Dy4MgRh(111) (#216), 3 Dy termination above Mg3Rh
functional: r²SCAN
electron work function: 3.41 eV

β1-PdZn(100), Pd termination above Zn
functional: r²SCAN
electron work function: 4.42 eV

Ti2PbC MAX phase(0001), Ti termination above C
functional: r²SCAN
electron work function: 4.48 eV

Ho2In(11-20) (#194), Ho2In termination above Ho2In
functional: r²SCAN
electron work function: 3.43 eV

MgAg2Ga (Fm-3m), (100) surface, ending in 2 Ag over MgGa
functional: r²SCAN
electron work function: 4.13 eV

La3IrAl3Si2(11-20) (#189), 2 Al termination above IrSi2
functional: r²SCAN
electron work function: 4.22 eV

γ-Cu3Sn (Fm-3m), (110) surface, ending in Cu3Sn over Cu3Sn
functional: r²SCAN
electron work function: 4.52 eV

Pd3B (P6322), (10-11) surface, ending in half a plane of Pd over Pd and Pd
functional: r²SCAN
electron work function: 4.63 eV